{"formula": "interstitial O near the a-Al₂O₃/a-InGaZn₄O₇ interface", "case": "6.4 Å into a-InGaZn₄O₇ from interface 2, 3 In neighbours at q = 0, 3 In neighbours at q = -2, EF = E_VBM(a-InGaZn₄O₇), vs. O₂ molecules", "xc": "HISS", "remark": "one site in one model; includes a wider rearrangement of the stack; not converged with the cell's size; its depth differs with its charge; not checked against measurements", "formation energy (q = -2) [eV]": 5.44}
{"formula": "amorphous In-Zn-O with In:Zn = 1:2", "case": "Zn atom (bonded to 5 O at 1.98 to 2.21 Å), non-defective cell, melt-quench realization 6", "xc": "r2SCAN with semicore states", "remark": "such values missed their lab check; a learned potential made the glass", "⁶⁷Zn quadrupole coupling constant (C_Q) [MHz]": 12.3}
{"formula": "(2̄01) slab in vacuum with 6 cation layers cleaved from bulk θ-Al₂O₃ (space group C2/m)", "case": "4 H₂O adsorbed per side per 41 Å², (2×1) surface unit cell, indices of the 11.8 × 2.9 × 5.6 Å bulk cell", "xc": "one-shot HSE06 on r2SCAN+rVV10 orbitals and geometries", "remark": "this method missed its lab check; some molecules are loosely bound and turn easily; sensitive to the arrangement of H; the k-mesh can miss a band edge", "E_vac − E_VBM(bulk) averaged over both surfaces [eV]": 7.80}
{"formula": "Sn at the coincidence interface of Ir(111) with N-terminated TiN(111)", "case": "one solute atom per 1.02 nm², matched at 16:13 surface cells, rotated by 13.9°, TiN strained by 0.8% and 0.8%", "xc": "DFT-r2SCAN", "remark": "not checked against measurements; an idealized interface, with no sites tried inside the TiN", "ΔE_seg^s, bulk Ir substitutional site → Ir fracture surface (negative if segregation is favored) [eV]": -2.83}